Simulation summary

rev-vdW-DF2 gives the reaction Co(tmeda)Cl* → CoCl* + tmeda* on Co/Si-terminated CoSi(100) (tmeda: tetramethylethylenediamine) (remark: this method missed its lab check) an E_TS − E_IS, with the adsorbed reactant as initial state of 0.65 eV.
r²SCAN+rVV10//rev-vdW-DF2 gives the reaction Ni(CH2CHCH2)(Cp)* → Ni(CH2CCH2)(Cp)* + H* on Ni-terminated δ-Ni2Si(100) (axes b < a < c) precovered with 22.9 Ni per nm² (1.05 nm² of surface per periodic cell) (remark: the same calculation in rev-vdW-DF2 missed its lab check on clean surfaces' barriers; may include the slab's own magnetism; an adsorbate's ring lies on the surface, and has nearly left its metal; an adsorbed state may be short-lived; the program warned about an electronic state) an E_TS − E_IS, with the adsorbed reactant as initial state of 1.04 eV.